| Crystal | Space group | Case | Theory | Remark | Result |
|---|---|---|---|---|---|
| LaAu2 | P6/mmm | (10-11) surface, 5.4 Å film | DFT (PBEsol) | - | average DOS within approximately ±0.2 eV of the Fermi level 0.631 states/eV per atom |
| Hf2P3I3 | Pm | sheet, 3 layers | PBE+D3(BJ) | doubtful: differences from other cells or methods may come from unequal k-meshes, smearings or other settings | average DOS within approximately ±0.2 eV of the Fermi level 0.210 states/eV per atom |
| rock-salt EuO | - | (110)-oriented surface, 5.3 Å slab | DFT (PBEsol) | doubtful | average DOS within approximately ±0.2 eV of the Fermi level 0.916 states/eV per atom; spin polarisation in the vicinity of the Fermi level 91.76 % |
| MnPV | P4/nmm, no. 129 | - | WC | - | average DOS within approximately ±0.2 eV of the Fermi level 0.790 states/eV per atom; spin polarisation in the vicinity of the Fermi level -28.71 %; largest local magnetic moment (spin contribution) 1.414 μ_B |
| Pt2Si3 | P6_3/mmc, no. 194 | (0001)-oriented surface, 6.0 Å slab | rev-vdW-DF2 | doubtful | average DOS within approximately ±0.2 eV of the Fermi level 0.375 states/eV per atom |
| L10 NiZn | - | - | WC | - | average DOS within approximately ±0.2 eV of the Fermi level 0.312 states/eV per atom; mean carrier speed at the Fermi energy 7.244 10⁵ m/s |
| Ge2PbSi | Pmn2_1, no. 31 | - | DFT (PBE) | - | average DOS within approximately ±0.2 eV of the Fermi level 0.102 states/eV per atom |
| Fe3Sn | P6_3/mmc, no. 194 | (0001)-oriented surface, 8.5 Å slab | r2SCAN meta-GGA | - | average DOS within approximately ±0.2 eV of the Fermi level 0.807 states/eV per atom; spin polarisation in the vicinity of the Fermi level -58.48 %; largest local magnetic moment (spin contribution) 2.812 μ_B |
| Co2Pd | - | (001) film, about 12 Å thick ({110} on the underlying cubic axes), with Fe for the outermost Co | DFT (PBEsol) | - | average DOS within approximately ±0.2 eV of the Fermi level 1.241 states/eV per atom; spin polarisation in the vicinity of the Fermi level -77.23 %; largest local magnetic moment (spin contribution) 3.005 μ_B |
| Co2Fe | - | (0001)-cut slab, ~12 Å slab cut parallel to {111} of the cubic parent structure, with Pt occupying the outermost Co sites | DFT-LDA | - | average DOS within approximately ±0.2 eV of the Fermi level 1.037 states/eV per atom; spin polarisation in the vicinity of the Fermi level -30.59 %; largest local magnetic moment (spin contribution) 2.459 μ_B |
| PtSi2Ti | Pmn2_1, no. 31 | (100)-oriented surface, 4.0 Å slab | DFT-LDA | - | average DOS within approximately ±0.2 eV of the Fermi level 0.643 states/eV per atom |
| AsNbPTa | Imm2, no. 44 | (010)-oriented surface, 6.8 Å slab | r2SCAN meta-GGA | - | average DOS within approximately ±0.2 eV of the Fermi level 0.554 states/eV per atom |
| HfSi6Ta2 | C222, no. 21 | (001)-oriented surface, 13.3 Å slab | DFT (PBEsol) | - | average DOS within approximately ±0.2 eV of the Fermi level 0.503 states/eV per atom |
| HfS2Te2Zr | Pm, no. 6 | 2D sheet, 2-layer-thick film | DFT-LDA | - | average DOS within approximately ±0.2 eV of the Fermi level 0.216 states/eV per atom |
| AsNi | - | (11-20)-cut slab, around 7 Å in thickness | DFT (PBE) | - | average DOS within approximately ±0.2 eV of the Fermi level 0.627 states/eV per atom |
| HfPtSi2 | Pmc21 | (010) surface, 20.4 Å film | DFT-LDA | - | average DOS within approximately ±0.2 eV of the Fermi level 0.536 states/eV per atom |